According to scalar-relativistic Hartree-Fock, an isolated Ca⁰–Sn⁰ atom pair (lowest-energy state found, separate α and β spatial orbitals) (remark: unlike r2SCAN's) has an excess of α over β electrons at an interatomic distance of 0.9 Å of 2 and an excess of α over β electrons at an interatomic distance of 1.8 Å of 2.
At the scalar-relativistic r2SCAN level, an isolated pair of neutral Zn and Sn atoms (lowest electronic state found, spin-unrestricted) shows an excess of α over β electrons at an interatomic distance of 1.4 Å of 2, an excess of α over β electrons at an interatomic distance of 1.5 Å of 2, an excess of α over β electrons at an interatomic distance of 1.6 Å of 2, an excess of α over β electrons at an interatomic distance of 1.8 Å of 2, an excess of α over β electrons at an interatomic distance of 2 Å of 2 and an excess of α over β electrons at an interatomic distance of 2.2 Å of 2.
According to scalar-relativistic r2SCAN, an isolated Sr⁰–Tl⁰ atom pair (lowest-energy state found, separate α and β spatial orbitals) has an excess of α over β electrons at an interatomic distance of 0.35 Å of 1, an excess of α over β electrons at an interatomic distance of 0.4 Å of 3, an excess of α over β electrons at an interatomic distance of 0.45 Å of 5, an excess of α over β electrons at an interatomic distance of 0.5 Å of 5, an excess of α over β electrons at an interatomic distance of 0.6 Å of 5 and an excess of α over β electrons at an interatomic distance of 0.7 Å of 1.
According to scalar-relativistic CCSD(T), an isolated Be⁰–Ca⁰ atom pair (lowest-energy state found, separate α and β spatial orbitals) (remark: unlike r2SCAN's) has an excess of α over β electrons at an interatomic distance of 0.125 Å of 2 and an excess of α over β electrons at an interatomic distance of 2.4 Å of 0.00.
At the scalar-relativistic r2SCAN level, an isolated He⁰–Nb⁰ atom pair (lowest-energy state found, separate α and β spatial orbitals) shows an excess of α over β electrons at an interatomic distance of 2.2 Å of 5.
At the scalar-relativistic r2SCAN level, an isolated Ne⁰–In⁰ atom pair (lowest-energy state found, separate α and β spatial orbitals) shows an excess of α over β electrons at an interatomic distance of 1.1 Å of 1, an excess of α over β electrons at an interatomic distance of 1.2 Å of 1, an excess of α over β electrons at an interatomic distance of 1.3 Å of 1, an excess of α over β electrons at an interatomic distance of 1.4 Å of 1, an excess of α over β electrons at an interatomic distance of 1.5 Å of 1 and an excess of α over β electrons at an interatomic distance of 1.6 Å of 1.
According to scalar-relativistic r2SCAN, an isolated pair of neutral Ti atoms (lowest electronic state found, spin-unrestricted) has an excess of α over β electrons at an interatomic distance of 0.2 Å of 0.00, an excess of α over β electrons at an interatomic distance of 0.25 Å of 0.00, an excess of α over β electrons at an interatomic distance of 0.3 Å of 0.00, an excess of α over β electrons at an interatomic distance of 0.35 Å of 0.00, an excess of α over β electrons at an interatomic distance of 0.4 Å of 0.00 and an excess of α over β electrons at an interatomic distance of 0.45 Å of 0.00.
At the scalar-relativistic r2SCAN level, an isolated Ti⁰–Cs⁰ atom pair (lowest-energy state found, separate α and β spatial orbitals) shows an excess of α over β electrons at an interatomic distance of 0.3 Å of 1, an excess of α over β electrons at an interatomic distance of 0.35 Å of 3, an excess of α over β electrons at an interatomic distance of 0.45 Å of 3, an excess of α over β electrons at an interatomic distance of 0.5 Å of 3, an excess of α over β electrons at an interatomic distance of 0.6 Å of 3 and an excess of α over β electrons at an interatomic distance of 0.7 Å of 1.
According to scalar-relativistic r2SCAN, an isolated Rh⁰–Hg⁰ atom pair (lowest-energy state found, separate α and β spatial orbitals) has an excess of α over β electrons at an interatomic distance of 1 Å of 1, an excess of α over β electrons at an interatomic distance of 1.1 Å of 5, an excess of α over β electrons at an interatomic distance of 1.4 Å of 1, an excess of α over β electrons at an interatomic distance of 1.5 Å of 1, an excess of α over β electrons at an interatomic distance of 1.6 Å of 1 and an excess of α over β electrons at an interatomic distance of 1.8 Å of 1.
According to scalar-relativistic Hartree-Fock, an isolated Na⁰–Ge⁰ atom pair (lowest-energy state found, separate α and β spatial orbitals) (remark: unlike r2SCAN's) has an excess of α over β electrons at an interatomic distance of 1.1 Å of 3 and an excess of α over β electrons at an interatomic distance of 1.2 Å of 3.
At the scalar-relativistic r2SCAN level, a neutral gas-phase I atom (lowest-energy UKS solution found) shows a net number of unpaired spins of 1 and a highest occupied orbital energy of -7.00 eV.
At the scalar-relativistic r2SCAN level, an isolated H⁰–Zr⁰ atom pair (lowest-energy state found, separate α and β spatial orbitals) shows an excess of α over β electrons at an interatomic distance of 0.25 Å of 5, an excess of α over β electrons at an interatomic distance of 0.3 Å of 5, an excess of α over β electrons at an interatomic distance of 0.35 Å of 5, an excess of α over β electrons at an interatomic distance of 0.4 Å of 5, an excess of α over β electrons at an interatomic distance of 0.45 Å of 3 and an excess of α over β electrons at an interatomic distance of 0.5 Å of 3.
At the scalar-relativistic MP2 level, an isolated pair of neutral Cu and W atoms (lowest electronic state found, spin-unrestricted) (remark: less sure, as one determinant describes the pair poorly; unlike r2SCAN's) shows an excess of α over β electrons at an interatomic distance of 1 Å of 5.
At the scalar-relativistic LDA level, an isolated Cd⁰–I⁰ atom pair (lowest-energy state found, separate α and β spatial orbitals) (remark: unlike r2SCAN's) shows an excess of α over β electrons at an interatomic distance of 0.8 Å of 1.
At the scalar-relativistic ωB97M-V level, an isolated V⁰–Nb⁰ atom pair (lowest-energy state found, separate α and β spatial orbitals) (remark: unlike r2SCAN's) shows an excess of α over β electrons at an interatomic distance of 1.5 Å of 0.00 and an excess of α over β electrons at an interatomic distance of 1.8 Å of 2.
According to scalar-relativistic CCSD(T), an isolated Mg⁰–S⁰ atom pair (lowest-energy state found, separate α and β spatial orbitals) (remark: unlike r2SCAN's) has an excess of α over β electrons at an interatomic distance of 0.125 Å of 2, an excess of α over β electrons at an interatomic distance of 0.15 Å of 2 and an excess of α over β electrons at an interatomic distance of 0.3 Å of 2.
According to scalar-relativistic CCSD(T), an isolated Sr⁰–Sn⁰ atom pair (lowest-energy state found, separate α and β spatial orbitals) (remark: unlike r2SCAN's) has an excess of α over β electrons at an interatomic distance of 0.7 Å of 0.00.
According to scalar-relativistic r2SCAN, an isolated pair of neutral B and La atoms (lowest electronic state found, spin-unrestricted) has an excess of α over β electrons at an interatomic distance of 0.6 Å of 2, an excess of α over β electrons at an interatomic distance of 0.7 Å of 0.00, an excess of α over β electrons at an interatomic distance of 0.8 Å of 0.00, an excess of α over β electrons at an interatomic distance of 0.9 Å of 0.00, an excess of α over β electrons at an interatomic distance of 1 Å of 0.00 and an excess of α over β electrons at an interatomic distance of 1.1 Å of 0.00.
According to scalar-relativistic LDA, an isolated P⁰–Ba⁰ atom pair (lowest-energy state found, separate α and β spatial orbitals) (remark: unlike r2SCAN's) has an excess of α over β electrons at an interatomic distance of 0.25 Å of 5, an excess of α over β electrons at an interatomic distance of 0.45 Å of 1 and an excess of α over β electrons at an interatomic distance of 1 Å of 1.
At the scalar-relativistic r2SCAN level, a single gas-phase pair of neutral Ca atoms (lowest-energy state found, separate α and β spatial orbitals) shows an excess of α over β electrons at an interatomic distance of 0.2 Å of 2, an excess of α over β electrons at an interatomic distance of 0.25 Å of 2, an excess of α over β electrons at an interatomic distance of 0.3 Å of 0.00, an excess of α over β electrons at an interatomic distance of 0.35 Å of 2, an excess of α over β electrons at an interatomic distance of 0.4 Å of 2 and an excess of α over β electrons at an interatomic distance of 0.45 Å of 2.
According to scalar-relativistic r2SCAN, a free neutral Fe atom (lowest spin-unrestricted state found) has a net number of unpaired spins of 4 and a highest occupied orbital energy of -4.53 eV.
According to scalar-relativistic r2SCAN, an isolated He⁰–Rh⁰ atom pair (lowest-energy state found, separate α and β spatial orbitals) has an excess of α over β electrons at an interatomic distance of 2.4 Å of 3, an excess of α over β electrons at an interatomic distance of 2.6 Å of 3 and an excess of α over β electrons at an interatomic distance of 2.8 Å of 3.
At the scalar-relativistic ωB97M-V level, an isolated B⁰–In⁰ atom pair (lowest-energy state found, separate α and β spatial orbitals) (remark: unlike r2SCAN's) shows an excess of α over β electrons at an interatomic distance of 0.35 Å of 0.00.
According to scalar-relativistic r2SCAN, an isolated Xe⁰–Ba⁰ atom pair (lowest-energy state found, separate α and β spatial orbitals) (remark: spin-contaminated, so the true ground state's may differ) has an excess of α over β electrons at an interatomic distance of 0.8 Å of 0.00.